DFT results

PBEsol gives adsorbed atomic O on the (111) surface of Cu (Fm-3m) (O at the A-type step, bound to 2 step-edge and 2 step-foot Cu atoms, unreconstructed vicinal (557) surface, terrace width 12.4 Å, one O per 7.6 Å of step length) (remark: not checked against measurements) an energy relative to the most stable terrace site of -0.17 eV.

PBEsol gives adsorbed atomic S on the (111) surface of Pt (Fm-3m) (unreconstructed vicinal (557), A-type steps, 13.6 Å terraces, one S per 8.3 Å of step, S in an fcc site at the step, bound to 1 edge and 2 terrace Pt atoms) (remark: not checked against measurements) an energy relative to the most stable terrace site of -0.03 eV.